pyrochlore Gd$_{2}$Hf$_{2}$O$_{7}$, He$_{\mathrm{i}}$ defect; r²SCAN; interstitial helium binding energy -1.04 eV; volume change on inserting one He atom 3.2 Å^3; Δμ$_{tot}$ of the cell upon incorporation of a single He atom 0.00 Bohr magnetons
Cs$_{12}$Hg$_{11}$SnSb$_{12}$Se$_{36}$ (20-1) surface (#8); r²SCAN; specific surface energy 0.2 J/m²
ZrSnO4 (P2/c); r2SCAN0; average volume per atom 12 A^3/atom
Mo$_{2}$TeSe$_{3}$ (#156); r2SCAN+D4; density 7.02 g/cm3; energy relative to the most stable decomposition products 20 meV/atom